Crystal	Space group	Case	Method	Result	observed
Cu4Ni2Sr3P6	Immm, orthorhombic	-	DFT-r2SCAN	elastic shear modulus 50 GPa; E-modulus 126 GPa	-
Y2SiSe	Cmcm, orthorhombic	-	r2SCAN+rVV10	elastic shear modulus 55 GPa; E-modulus 135 GPa	-
Ga4Ni3Sr3	C2/m, monoclinic	-	DFT-r2SCAN	density ρ 5.34 g/cm³; ΔE vs. competing phases 186 meV/atom; cohesive energy per atom 3.35 eV/atom; electronic density of states at the Fermi level N(EF) 0.60 per eV per atom	-
CrRb2Se3	Cmcm, orthorhombic	-	DFT-r2SCAN	density ρ 4.07 g/cm³; ΔE vs. competing phases 60 meV/atom; cohesive energy per atom 3.13 eV/atom; electronic density of states at the Fermi level N(EF) 0.41 per eV per atom	-
CaV3O7	Pnma	-	DFT-r2SCAN	maximum altermagnetic splitting ΔE_max 0.01 eV; mean altermagnetic band splitting 0.001 eV; energy by which the lowest altermagnetic ordering is favored over its best non-AM competitor 0.0 meV per magnetic atom	-
Fe4ThB	P6/mmm, hexagonal	-	DFT-r2SCAN	K0 149 GPa	-
RaSbO2Br	Cmcm	-	DFT-HSE06	calculated band-gap energy 3.66 eV	-
B4C	Cm, monoclinic	-	r2SCAN+rVV10	K0 248 GPa	B4C (R-3m): bulk modulus = 240 GPa (ceramic, 298 K, sample density 2514 kg/m3, ultrasonic)
AlLiGeSe4	I-4, tetragonal	-	diffusion Monte Carlo on cohesion (with LDA's fixed nodes)	DMC atomization energy per atom 3.64 eV/atom	-
Sc2TeS2	Fddd	-	DFT-HSE06	calculated band-gap energy 0.68 eV	-
VHfI6	R3, rhombohedral	-	r2SCAN+U	atomic volume 39.5 Å^3/atom	-
ZrCrAs2	P-3m1	-	DFT-r2SCAN	formation enthalpy -0.85 eV/atom	-
Zn3Co	P6_3/mmc, hexagonal	-	DFT-r2SCAN	formation enthalpy -0.01 eV/atom	-
NaGdTi2O6	Pmn21	(210) surface	r2SCAN+U	surface energy γ 1.20 J/m2	-
(0 0 1)-oriented Nb2LaNaO7 surface	I-4m2, tetragonal	-	DFT-r2SCAN	ionization energy 4.17 eV	-
(1 1 2)-oriented Ga4PdRu3 surface	Pmmm, orthorhombic	-	DFT-r2SCAN	work function Φ 4.76 eV	-
ordered ZnGe0.5Si0.5P2	I-4, tetragonal	-	DFT-HSE06	calculated lowest direct bandgap 2.05 eV; calculated Eg^SOC 1.86 eV	-
Ga2ZnGeN4	I-42m, tetragonal	-	DFT-r2SCAN	formation enthalpy -0.49 eV/atom	-
Ga16Os7Zr6	Fm-3m, cubic	-	r2SCAN, harmonic	r2SCAN-calculated lowest optical vibrational frequency at Γ (minus sign for imaginary modes) -40 1/cm; max. phonon frequency at q = 0 (r2SCAN, without NAC) 263 1/cm; lowest cell-doubling phonon frequency (r2SCAN, negative if imaginary) -40 1/cm; most negative vibrational frequency with the r2SCAN meta-GGA (0 if all frequencies are real) -40 1/cm; highest phonon frequency calculated with r2SCAN 268 1/cm	-
GaCu2BS4	I-4, tetragonal	-	HSE06 with spin-orbit coupling	Eg,dir − Eg (HSE06+SOC) 0.00 eV; SOC-induced band gap narrowing (HSE06) 0.00 eV	-
ZrNa2TeO6	R-3, rhombohedral	-	DFT-r2SCAN	atomic volume 12.0 Å^3/atom	-
BeGeAsP	Cc	-	r2SCAN+rVV10	elastic shear modulus 65 GPa; E-modulus 155 GPa	-
Hf3Cu3S8	R-3m, rhombohedral	-	r2SCAN+rVV10	calculated band-gap energy 0.00 eV	-
(1 1 2)-oriented ordered Hf0.5Ti1.5As surface	I4mm, tetragonal	-	DFT-r2SCAN	surface energy γ 1.67 J/m2	-
Al6Na8Si6O25	R3, rhombohedral	-	DFT-HSE06	calculated band-gap energy 3.23 eV	-
half-Heusler NiMnSb	-	-	DFT-r2SCAN	formation enthalpy -0.38 eV/atom	-
YMoO3	Pnma	-	DFT-r2SCAN	elastic shear modulus 72 GPa; E-modulus 191 GPa	-
AlSm4Se2	Cmcm, orthorhombic	-	r2SCAN+rVV10	formation enthalpy -1.31 eV/atom	-
Pb2HfTiO6	R3m	no spin	DFT-r2SCAN	atomic volume 13.3 Å^3/atom	-
(2 1 0)-oriented Ni2Y3Si2 surface	Pbcm, orthorhombic	-	DFT-r2SCAN	work function Φ 3.44 eV	-
(11-21)-oriented Ti6CN surface	P-31c, trigonal	-	DFT-r2SCAN	surface energy γ 2.36 J/m2	-
CuZnP4O12	C2/c	-	PBEsol+DMFT at 600 K, paramagnetic	largest single-axis instantaneous local moment from dynamical mean-field theory 0.98 μB; local magnetic moment at long times in dynamical mean-field theory 0.94 μB	-